First-principles data

CdSnP2(110) [I-42d]/CuAlTe2(110) [I-42d], fit 3 by r2SCAN+rVV10 => work of separation 0.72 J/m2, shortest interatomic distance across the interface 2.26 angstrom, interfacial dipole 0.13 eV
As incorporated on the N sublattice at the AlN-on-GaN(0001) interface, 2.85×10¹⁴ per cm² by DFT-r2SCAN => energy difference ΔE (N site in the bulk-like region of GaN minus main interfacial site) 0.00 eV, relative energy (N-site substitution in the 6th GaN atomic layer vs. main interfacial site) 0.00 eV, ΔE vs. main interface site (N site, GaN atomic layer 4) 0.00 eV, energy difference ΔE (N site in the 2nd GaN atomic plane minus main interfacial site) 0.01 eV, energy difference ΔE (N site in the bulk-like region of AlN minus main interfacial site) 1.58 eV
BaMg2P2(0001) [P-3m1]/Ba3Nb2O8(0001) [R-3m] junction by r2SCAN+rVV10 with HSE06 band edges => band offset VBM(film) − VBM(substrate) 3.83 eV, band offset CBM(film) − CBM(substrate) -0.60 eV
Co(0001) on O-ended PdCoO2(0001) (delafossite structure) by r2SCAN+rVV10 => work of separation 3.34 J/m2, work of adhesion (lesser of the work of separation and twice the metal surface energy) 3.34 J/m2, wetting angle θ 72 °, interfacial distance 1.83 angstrom
largely disordered Ca3Ru/Al2O3 by r2SCAN with HSE06 band edges (remark: a learned potential made the glass; doubtful) => φBp 5.116 eV
LiCoO2(0001) [R-3m] contacted by WN(0001) [P-6m2] by r2SCAN+rVV10 with HSE06 band edges (remark: this method failed a lab check: a barrier's change between two metals on one substrate) => φBn 2.52 eV, φBp 1.73 eV
ZnO/Mg0.0625Cd0.125Zn0.8125O on GaN(10−10) by HSE06 with spin–orbit coupling => band offset CBM(second layer) − CBM(first layer) -0.205 eV, calculated energy gap of the first layer 2.475 eV, calculated energy gap of the second layer 2.235 eV
LiBr(100) [Fm-3m]/La2TiO5(100) [Pnma] by r2SCAN+rVV10 => work of separation 0.99 J/m2, shortest interatomic distance across the interface 1.81 angstrom, interfacial dipole 0.68 eV
HfGe/AlSb(001) stack by r2SCAN with HSE06 band edges (remark: this method failed its lab check) => φBn 0.87 eV, φBp 0.71 eV
HfOs/ZnO(000-1) stack by DFT-r2SCAN => interface energy -0.70 J/m2
In6WO12(11-20) [R-3] contacted by CuS2(100) [Pa-3] by r2SCAN+rVV10 with HSE06 band edges (remark: this method failed a lab check: a barrier's change between two metals on one substrate) => φBn 2.25 eV, φBp 1.47 eV
AlGaAs2(112) [P-4m2] [zincblende (110)]/CuInSe2(110) [I-42d] junction, fit 2 by r2SCAN+rVV10 with HSE06 band edges (remark: not checked against measurements) => band offset VBM(film) − VBM(substrate) -0.01 eV, band offset CBM(film) − CBM(substrate) 1.00 eV
Mo3Ga(111) [Pm-3n]/Ir4Si5(001) [P21/m] by r2SCAN+rVV10 => work of separation 4.67 J/m2, shortest interatomic distance across the interface 2.55 angstrom, contact potential difference -0.29 eV
V2AlC/O-terminated diamond(111) stack by DFT-r2SCAN => interface energy -5.78 J/m2
RbHoS2(0001) [R-3m]/SrMg2Bi2(0001) [P-3m1] by r2SCAN+rVV10 => work of separation 0.17 J/m2, shortest interatomic distance across the interface 3.68 angstrom, interfacial dipole -0.82 eV
monolayer α-In2Se3 (tetrahedral In down) on graphite by r2SCAN+rVV10 => Wad (unrelaxed) 0.272 J/m2, interlayer distance 3.458 angstrom, work function Φ of the contact 4.280 eV, VL shift on addition of the two-dimensional layer 1.576 eV
vertical WSi2N4/HfNCl heterostructure of monolayers by HSE06 with r2SCAN's spin-orbit shift => calculated energy gap of the bottom layer 3.373 eV, calculated energy gap of the top layer 2.730 eV
largely disordered PtTi on amorphous HfSiO4 with 2 O/nm² between them by DFT-r2SCAN (remark: a learned potential made the glass; this method failed its lab check) => effective metal work function 4.344 eV
ZnO(10-10) [P63mc] contacted by W2C(010) [Pbcn] by r2SCAN+rVV10 with HSE06 band edges (remark: this method failed a lab check: a barrier's change between two metals on one substrate) => φBn -0.13 eV, φBp 2.66 eV
AgScO2(11-20) [R-3m]/ZrO2(101) [P42/nmc] junction by r2SCAN+rVV10 with HSE06 band edges => band offset VBM(film) − VBM(substrate) 1.53 eV, band offset CBM(film) − CBM(substrate) -0.64 eV
solid solution of zinc in titanium by DFT-r2SCAN => dγ_SF/dc -11.350 mJ/m² per at.%, SFE of the pure metal 349.498 mJ/m², lattice volume expansion per solute atom -4.047 Å³
largely disordered Lu3Pt on amorphous ZrO2 with 4.5 O/nm² between them by DFT-r2SCAN (remark: a learned potential made the glass) => separated-electrode WF 3.420 eV
MoC(10-10) [P-6m2]/ZnIn2Te4(100) [I-4] by r2SCAN+rVV10 => shortest interatomic distance across the interface 2.17 angstrom, interfacial dipole 0.69 eV
amorphous Sr0.7Ti0.3O1.3 on 3C-SiC by DFT-r2SCAN (remark: a learned potential made the glass; this method failed its lab check) => density of the dielectric 3.965 g cm⁻³, optical dielectric constant of the insulator 3.248